Calculated properties

Crystal	Space group	System	Functional	Remark	Specific surface energy [J/m²]
CuSc2S	Cmcm, orthorhombic	(110) face, 10.5 Å thick	optB88-vdW	doubtful: it includes the strain energy of another functional's geometry	1.7
Hf4O	Fdd2, orthorhombic	(010) face, 13.9 Å thick	r2SCAN+rVV10	doubtful: it includes the strain energy of another functional's geometry	2.9
TaFe4Al3	P4/mmm	(110) surface, 4.1 Å film	PBEsol	-	2.2
Y2NiSi2	C2/m	(010) surface, 8.3 Å film	vdW-DF3-opt2	doubtful: it includes the strain energy of another functional's geometry	1.8
Pb3SSeTe	C2/m, monoclinic	(100) face, 13.0 Å thick	r²SCAN	-	0.3
NiLa3Si3	Imm2, orthorhombic	(010) face, 8.7 Å thick	r²SCAN	-	1.3
CaAl2Te4	I422	(100) surface, 8.0 Å film	PBEsol	-	0.2
Rb2TeO2F4	I4/m	(101) surface, 15.3 Å film	r²SCAN	-	0.1
ordered Hf0.5Zr2.5Ru2	P4/mmm, tetragonal	(110) face, 4.6 Å thick	PBEsol	-	2.0
Ag3AuMg	Cmcm, orthorhombic	(110) face, 7.9 Å thick	r2SCAN+SOC	doubtful: it includes the strain energy of another functional's geometry	1.2
LuYS3	Cmcm, orthorhombic	(110) face, 10.7 Å thick	HSE06	-	1.0
Ba2N2F	C2/c, monoclinic	(010) face, 8.2 Å thick	r2SCAN+SOC	doubtful: it includes the strain energy of another functional's geometry	0.6